Computed values

Q: What does r2SCAN with HSE06's shift give for a-SiZrAlOx (Si:Zr:Al = 53:24:23) (remark: a learned potential made the glass)?
A: The calculated Tauc gap is 5.66 eV and the refractive index at 633 nm is 1.649.

Q: What does r2SCAN with HSE06's shift give for amorphous Si71P23Al6 oxide (remark: a learned potential made the glass)?
A: The calculated Tauc gap is 7.68 eV and the refractive index at 633 nm is 1.487.

Q: What does r2SCAN with HSE06's shift give for amorphous tin silicon oxide (Si/(Sn+Si) = 0.26) (remark: a learned potential made the glass)?
A: The calculated Tauc gap is 2.83 eV and the refractive index at 633 nm is 1.918.

Task: estimate the r2SCAN with HSE06's shift result for a-Si-Y-O-N (cation ratio Si:Y = 72:28, N/(N+O) = 0.23) (remark: a learned potential made the glass).
Answer: calculated Tauc gap 5.28 eV and refractive index at 633 nm 1.775

Task: estimate the r2SCAN with HSE06's shift result for a-LaZrOx (La:Zr = 82:18) (remark: a learned potential made the glass).
Answer: calculated Tauc gap 4.97 eV and refractive index at 633 nm 2.096

Q: What does r2SCAN with HSE06's shift give for a-Hf-Al-O-N (cation ratio Hf:Al = 71:29, N/(N+O) = 0.5) (remark: a learned potential made the glass)?
A: The calculated Tauc gap is 3.53 eV and the refractive index at 633 nm is 2.341.

Q: What does r2SCAN with HSE06's shift give for a-Si-B-O-N (cation ratio Si:B = 86:14, N/(N+O) = 0.28) (remark: a learned potential made the glass)?
A: The calculated Tauc gap is 5.59 eV and the refractive index at 633 nm is 1.613.

Q: What does r2SCAN with HSE06's shift give for a-Hf-Lu-Si-O-N (cation ratio Hf:Lu:Si = 50:39:11, N/(N+O) = 0.47) (remark: a learned potential made the glass)?
A: The calculated Tauc gap is 3.41 eV and the refractive index at 633 nm is 2.307.